Calculated properties

Within r²SCAN, intermetallic TiPtZn (P-3m1) is found to have a field gradient Vzz (Ti) of 1.86 ×10²¹ V/m², a field gradient's asymmetry (Ti) of 0.00, a quadrupole coupling size (Ti) of 11.1 MHz and a highest NQR line (Ti) of 2.38 MHz.
ZrCo4B4 (zirconium cobalt boride) (P42/n) was studied in r²SCAN, where its field gradient Vzz (Zr) equals -5.64 ×10²¹ V/m², its field gradient's asymmetry (Zr) equals 0.00, its quadrupole coupling size (Zr) equals 24.0 MHz, its highest NQR line (Zr) equals 7.20 MHz, its field gradient Vzz (Co) equals -2.26 ×10²¹ V/m² and its field gradient's asymmetry (Co) equals 0.56.
Sb(SeH)Se (Pnma) was studied in r2SCAN+rVV10, where its field gradient Vzz (Sb) equals -20.9 ×10²¹ V/m², its field gradient's asymmetry (Sb) equals 0.05, its quadrupole coupling size (Sb) equals 274 MHz, its highest NQR line (Sb) equals 82.3 MHz, its field gradient Vzz (H) equals 1.65 ×10²¹ V/m² and its field gradient's asymmetry (H) equals 0.01.
Ca2Rh4InSb3 (calcium rhodium indium antimonide) (P-4m2) was studied in r²SCAN, where its states at Fermi level with spin-orbit coupling equals 0.53 per eV per atom.
BaLaAs2Se6 (P21/c) was studied in r2SCAN+rVV10 shifted to the HSE06 gap, where its refractive index at 589 nm (along b) equals 3.27, its refractive index at 589 nm (at 42° from a) equals 3.41 and its refractive index at 589 nm (at 46° from c) equals 3.94.
Within r2SCAN shifted to the HSE06 gap, Sr2YAlS5 (strontium yttrium aluminum sulfide) (Cmc21) is found to have an onset of direct absorption at 1 per μm of 3.68 eV, a calculated onset above band gap of 0.57 eV, an onset of direct absorption at 10 per μm of 4.22 eV, a direct absorption at 589 nm of 0.00 per μm and an efficiency of an ideal solar cell 0.5 μm thick by direct absorption of 0.8 %.
K2VBr2Cl4 (I4/m) was studied in r2SCAN+U+rVV10 shifted to the HSE06 gap, where its refractive index at 589 nm (across c) equals 2.14 and its refractive index at 589 nm (along c) equals 2.18.
Within r²SCAN, Ta4GaP (tantalum gallium phosphide) (P4/mcc) is found to have a mean Bader charge (Ta) of 0.68 e, a mean Bader charge (Ga) of -1.09 e and a mean Bader charge (P) of -1.64 e.
Within r2SCAN+U, SrCe3V4O16 (P-4m2) is found to have a formation energy of -3.11 eV/atom.
BaCaZnS3 (barium calcium zinc sulfide) (Cmcm) was studied in r²SCAN (remark: elastically unstable), where its elastic constant (C11) equals 99.3 GPa, its elastic constant (C12) equals 34.3 GPa, its elastic constant (C13) equals 18.8 GPa, its elastic constant (C22) equals 76.1 GPa, its elastic constant (C23) equals 18.1 GPa and its elastic constant (C33) equals 67.4 GPa.
Within r²SCAN, intermetallic YMg3Rh8 (R3m) is found to have a mean Bader charge (Y) of 1.73 e, a mean Bader charge (Mg) of 1.62 e and a mean Bader charge (Rh) of -0.82 e.
Within r²SCAN, intermetallic SrGaSn3 (C2/m) is found to have a volume of 27.9 Å³/atom.